DFT results

We ran PBE+U on VHfPb2O6 in P4mm, No. 99 and found that its formation energy is -2.55 eV/atom.
We ran PBEsol on a sheet of Hf2TiSnS8 (+1.5% uniaxial strain in its plane, at right angles to a shortest lattice vector, other dimensions held) and found that its IP is 6.35 eV.
We ran rev-vdW-DF2 on CoNiN2Cl2 in Amm2, No. 38 (remark: not the ground state) and found that its computed energy gap is 0.00 eV.
We ran LDA on TiSiO4 (titanium orthosilicate) in Cmmm, No. 65 and found that its average volume per atom is 8.9 Å³ per atom.